| Formula | Functional | Remark | Zero-frequency relative permittivity of the film's bulk crystal in the out-of-plane direction | Electronic contribution to the film material's bulk dielectric constant along the normal |
|---|---|---|---|---|
| Fm-3m Ag(110) covered by Fm-3m SrF2(110) | r²SCAN+rVV10 | this method missed its lab check | 6.49 | 2.18 |
| Ia-3 La2O3(110) on Fm-3m Au(110) | r²SCAN+rVV10 | this method missed its lab check | 16.6 | 4.03 |
| P6_3/mmc Co(10-11) covered by Cmc2_1 Si2N2O(010) | r²SCAN+rVV10 | this method missed its lab check | 6.12 | 3.27 |
| Im-3m Ta(110) covered by Fd-3m MgAl2O4(110) | r²SCAN+rVV10 | this method missed its lab check | 7.88 | 2.94 |